Calculated properties

| compound | system | method | remark | segregation energy from a substitutional site in bulk MoSi2 (negative if bound) (most stable site) [eV] |
|---|---|---|---|---|
| As replacing Si at the (103)[010] STGB in C11b MoSi₂ | 1 solute atom per 0.99 nm² | RPBE | not checked against measurements | -0.05 |